First-principles data

PBEsol on r²SCAN+rVV10 geometries predicts that a slab model of the monoclinic ZrO2 (-111) surface (P21/c, free-standing, 6 cation layers) (with 2 H2O taken up on each face, doped with 2 N for O and 1 O vacancy per 44 Å² cell, dopants in the outermost cation layer) (remark: the same calculation in r2SCAN+rVV10 missed its lab check) has an energy change on dopant segregation from the middle of the slab (negative if energetically preferred) of -1.787 eV per N.